glassy InGaZnO4, O atom (neighbours Ga at 1.85 Å (which has 3 O), In at 2.07 Å (6 O), In at 2.08 Å (5 O); 2.69 Å from the defect) at an O vacancy holding one H (charge +1; as H on metal; the missing O was bonded to 2 Ga and 1 Zn; nearest metals Ga at 1.8 Å, Zn at 2.0 Å, Ga at 2.8 Å, In at 2.9 Å and In at 3.4 Å) by r²SCAN (remark: not checked against measurements; a learned potential made the glass; includes a lasting rearrangement of the glass; without the cell's charged background, about 0.2 eV higher per unit of positive charge; with the core hole its sign may differ) => ΔEB(O 1s, initial state) with respect to the pristine-film O average 0.27 eV, ΔEB(O 1s, initial state) with respect to the same site in the defect-free cell 0.15 eV